r2SCAN+rVV10 run on pseudomorphic Ti on Pt(111), 3 monolayers (remark: the slab's magnetism may be an artefact) finished: work function = 4.31 eV, minimum interatomic distance between the first monolayer and substrate Pt = 2.67 angstrom, absolute Hirshfeld spin moment per atom of the top layer = 1.19 μ_B, top-layer d-band center, εd − EF = 1.33 eV
rev-vdW-DF2//r2SCAN+rVV10 run on H/W(110) with 10.6 H atoms nm⁻² adsorbed on the originally clean surface, lateral cell area of 0.85 nm² (remark: r2SCAN+rVV10 missed its lab check on level shifts) finished: work function = 4.74 eV, change in work function from the unmodified surface = -0.26 eV
PBEsol on rescaled r2SCAN geometries run on Rh-Al compound RhAl in No. 221, isolated [110] nanowire with a diameter of 1.2 nm, made, 36 atoms/cell, cell formula Al18Rh18 (remark: this method missed its lab check on elements' work functions) finished: work function = 4.31 eV
r2SCAN+rVV10 run on pseudomorphic Ni film on the bare W-terminated WC(0001) surface, θ = 1 ML finished: work function = 4.07 eV, minimum interatomic distance between the first monolayer and substrate W = 2.52 angstrom, Bader charge per atom in the first layer = -0.31 e, absolute Hirshfeld spin moment per atom of the top layer = 0.50 μ_B, top-layer d-band center, εd − EF = -1.51 eV
RPBE on rescaled r2SCAN geometries run on NiSi2 in Fm-3m, free-standing 1.66 nm diameter [110] nanowire, 63 atoms per repeat, as Ni21Si42 (remark: this method missed its lab check on elements' work functions) finished: work function = 4.61 eV
r²SCAN run on IrSi in Pnma, free-standing 1.11 nm thick (100) film, 12 atomic layers, both faces Si-terminated and cut 1.00 Å above the next Ir layer (remark: this method missed its lab check on elements' work functions) finished: work function = 4.99 eV
r2SCAN on rescaled PBEsol geometries run on Co in No. 194, freestanding (0001) thin film (t = 0.79 nm), 4-layer slab (remark: this method missed its lab check on elements' work functions) finished: work function = 4.97 eV
rev-vdW-DF2 run on an adlayer of acac on Si-terminated MnP-type RhSi(011) (axes b < a < c), 1.58 nm² cell, acac: acetylacetonate finished: work function of the adsorbate-covered surface at 0.6 per nm² = 4.00 eV, average Bader charge per adsorbate at a coverage of 0.6 nm⁻² = -0.99 e, work function of the adsorbate-covered surface at 1.3 per nm² = 4.00 eV, average Bader charge per adsorbate at a coverage of 1.3 nm⁻² = -1.23 e, work function of the adsorbate-covered surface at 1.9 per nm² = 3.69 eV, average Bader charge per adsorbate at a coverage of 1.9 nm⁻² = -1.23 e
r2SCAN+rVV10 run on one Pt atom on free-standing pristine graphene, at 6% biaxial tension, where it lands, in a periodic sheet of 72 atoms finished: adatom-side work function = 4.51 eV
rev-vdW-DF2 run on atomic P overlayer on the Al-terminated (001) plane of theta-phase CuAl2, simulation cell of 1.46 nm² in the surface plane (remark: lies above a mixture of thinner and denser layers in rev-vdW-DF2) finished: work function of the adsorbate-covered surface at 2.7 per nm² = 5.05 eV, average Bader charge per adsorbate at a coverage of 2.7 nm⁻² = -1.81 e
r2SCAN+rVV10 run on O/Cu(111) with 18.2 O atoms nm⁻² adsorbed on the originally clean surface, lateral cell area of 0.66 nm² (remark: a rebuilt layer, which a real surface needn't reach; r2SCAN+rVV10's magnetism here may be an artefact; this method missed its lab check on level shifts) finished: work function = 5.10 eV, change in work function from the unmodified surface = 0.16 eV
rev-vdW-DF2 run on an adlayer of CH2CHCHCH2 on Mo(110), 1.12 nm² cell finished: work function of the adsorbate-covered surface at 3.6 per nm² = 3.46 eV, average Bader charge per adsorbate at a coverage of 3.6 nm⁻² = -1.18 e
r2SCAN on rescaled PBEsol geometries run on Pt in No. 225, freestanding (110) thin film (t = 0.42 nm), 3-layer slab (remark: this method missed its lab check on elements' work functions) finished: work function = 5.13 eV
r2SCAN+rVV10 run on Zn grown pseudomorphically on Ag(100), 2 monolayers finished: work function = 4.03 eV, minimum interatomic distance between the first monolayer and substrate Ag = 2.73 angstrom, Bader charge per atom in the first layer = 0.11 e, absolute Hirshfeld spin moment per atom of the top layer = 0.00 μ_B
r2SCAN+rVV10 run on Ir grown pseudomorphically on Rh(110), 2 monolayers (remark: the slab's magnetism may be an artefact) finished: work function = 5.13 eV, minimum interatomic distance between the first monolayer and substrate Rh = 2.74 angstrom, Bader charge per atom in the first layer = -0.03 e, absolute Hirshfeld spin moment per atom of the top layer = 0.04 μ_B, top-layer d-band center, εd − EF = -2.34 eV
rev-vdW-DF2 run on NO adlayer on Si-terminated CoSi2(111), simulation cell of 1.12 nm² in the surface plane (remark: at best metastable in rev-vdW-DF2; a forced packing, past saturation) finished: work function of the adsorbate-covered surface at 12.6 per nm² = 6.06 eV, average Bader charge per adsorbate at a coverage of 12.6 nm⁻² = -0.56 e